Computed values

niobium dioxyfluoride (NbO2F) (Cc, No. 9) by rVV10 → mean nearest-neighbour (NN) distance of niobium for a coordination number of 4 1.929 Å